formula; symmetry; theory; remark; formation energy referenced to the F-43m phases of Cu5O8 and Pd5O8 [meV/atom]
Pd3Cu2O8; Imm2; WC; doubtful: it includes the strain energy of another functional's geometry; -54.67
Cu4PdO8; F-43m; DFT-LDA; doubtful: it includes the strain energy of another functional's geometry; 90.94